Simulation summary

Formula & Symmetry & experiment & Theory & N(E) within ~0.4 eV of E_F [states/eV per atom] & Electron spin polarization in an energy window around E_F [%] & Maximum spin magnetic moment on a single atom [μ_B] \\
\hline
cubic MnS2 & Fd-3m, #227 & MnS2 (pyrite, Pa-3): ordered moment = 5 μB (for Mn) & WC & 0.397 & -9.68 & 2.675 \\